DFT results

Q: What does r²SCAN+U give for NiV2O5 (#63)?
A: The largest atomic magnetic moment is 1.68 μ_B, the saturation magnetic polarisation Js is 0.00 T and the energy advantage of parallel spin alignment over the best alternative arrangement is -2 meV per magnetic atom.

Q: What does r²SCAN+rVV10 give for CrMo7Te16 (#187) (remark: the magnetic order is undecided)?
A: The largest atomic magnetic moment is 2.37 μ_B, the saturation magnetic polarisation Js is 0.00 T and the energy advantage of parallel spin alignment over the best alternative arrangement is 0.0 meV per magnetic atom.